Computed values

Mg2Cd2ZnTe5 (No. 119)
functional: r2SCAN
heat of formation: -0.8 eV per atom

Li4Ta7Nb5O32 (No. 1)
functional: r2SCAN+rVV10
heat of formation: -3.0 eV per atom

SrYAuSe3 (No. 11)
functional: SOGGA11
heat of formation: -1.5 eV per atom

Co2Pt2Cu3 (No. 160)
functional: r2SCAN+rVV10
remark: doubtful: it includes the strain energy of another functional's geometry
heat of formation: 0.0 eV per atom